{"formula": "H interstitial in amorphous In-Ga-Zn-O (In:Ga:Zn = 5:1:3)", "case": "avg. over sites", "xc": "HISS", "remark": "a learned potential made the glass; not checked against measurements; some of its traps are shallow in r2SCAN, and may ionise in a larger cell", "E(OH beside 2 trapped e⁻) − E(hydride) at charge -1 [eV]": -0.33}
{"formula": "amorphous In-Ga-Zn oxide (In:Ga:Zn = 1:2:1)", "case": "O atom (bonded to 1 In, 1 Ga and 1 Zn at 1.79 to 2.15 Å), defect-free, quenched sample 4", "xc": "r2SCAN with semicore states", "remark": "such values missed their lab check; a learned potential made the glass", "NQCC C_Q for ¹⁷O [MHz]": 5.59}